DFT results

[BEEF-vdW] TiNi3Au2 [Cmmm]: formation energy = -0.22 eV per atom
[PET-OMAD-S (machine-learned potential)] Hg3Zn2STe4 [R3m] (remark: without LO-TO splitting): highest zone-center phonon frequency = 260 cm⁻¹
[DFT-PBEsol] Ag5Al2 [I4/mmm], at 5 GPa: volume = 15.5 Å³ per atom
[r2SCAN+rVV10] Pb3Si5C6Ge2 [P3m1], on the lattice of Sn3Si5C6Ge2: density of states within about 0.4 eV of the Fermi level = 0.184 states/eV per atom